DFT results

When ordered Ga<sub>0.8</sub>Al<sub>0.2</sub>P<sub>0.4</sub>As<sub>0.6</sub> (R3m) is calculated with GFN1-xTB (tight binding), the lowest optical-branch frequency at the BZ center (negative for an imaginary mode) is 39.09 cm⁻¹. We ran r²SCAN+rVV10 on Cu2Bi2O2SSe (P4mm) (remark: doubtful) and found that its lowest optical-branch frequency at the BZ center (negative for an imaginary mode) is 48.68 cm⁻¹.